DFT results

Li2Pt3Cd7 (P-3m1) | r2SCAN | formation energy per atom: -0.39 eV atom⁻¹
AlWO4 (C2/m) | r2SCAN+rVV10 | formation energy per atom: -2.76 eV atom⁻¹
RbNaTiO3 (Cmcm) | r2SCAN+rVV10 | formation energy per atom: -2.71 eV atom⁻¹
CrSeBr (P4_2/mmc) | r2SCAN | formation energy per atom: -0.93 eV atom⁻¹
Cs2(NO2)Cl (Pmm2) | HSE06+D3 | formation energy per atom: -1.40 eV atom⁻¹
PbTiOF4 (C2) | r2SCAN+rVV10 | formation energy per atom: -3.14 eV atom⁻¹
CuZrN2 (P6_3/mmc) | r2SCAN | formation energy per atom: -0.67 eV atom⁻¹
Li3Ge4Cl11 (P-1) | r2SCAN | formation energy per atom: -1.25 eV atom⁻¹